- tetragonal-phase (P4mm) BaTiO3(001) with SrO-terminated SrRuO3(001) top and bottom contacts shorted together, thickness 21 cation planes, terminated by TiO2, SrRuO3 in the cubic perovskite structure strained to match the ferroelectric, abrupt junctions, single-domain state: r²SCAN+rVV10 (remark: not checked against measurements) out-of-plane zero-field polarization of the structure at the film center 25.0 μC/cm2, D-field in the middle of the film 23.9 μC/cm2, out-of-plane strain ε33 at the film's midplane (reference: bulk at the same in-plane lattice) -0.8 %, average out-of-plane polar cation–anion displacement in the bulk 0.14 Å